Simulation summary

orthorhombic Pb4SSeTe2 (space group Imma) (sheared by +4.5% between the [010] and [001] axes) was studied in PET-OMAD-S (machine-learned potential), where its total energy per atom referenced to zero strain equals 2.048 meV atom⁻¹ and its shear stress component equals 0.472 GPa.